First-principles data

| formula | space group | case | functional | vacuum work function [eV] |
|---|---|---|---|---|
| Ta4Ga2N | Pbam | (010) surface, 14.7 Å film | DFT-PBEsol | 4.4 |
| ScRhSi3 | Cmmm, No. 65 | (100)-oriented surface, 3.9 Å film | DFT-PBEsol | 4.6 |
| half-Heusler MgPdSb | F-43m, No. 216 | (110)-oriented surface, 6.6 Å film | rMGGAC | 4.3 |
| Ir3Zn | Imm2, No. 44 | (100)-oriented surface, 6.8 Å film | MGGAC | 4.7 |
| Ta2CN | Cmc2_1, No. 36 | (110)-oriented surface, 12.4 Å film | r2SCAN+SOC | 3.0 |
| TiNbWAl | P4mm, No. 99 | (110)-oriented surface, 4.6 Å film | TM | 4.7 |
| Pu2TaRh9 | P-3m1, No. 164 | (0001)-oriented surface, 20.4 Å film | DFT-r2SCAN | 4.0 |
| HfRhSi | - | film, in (100) orientation,, about 13 Å thick | DFT-HSE06 | 2.9 |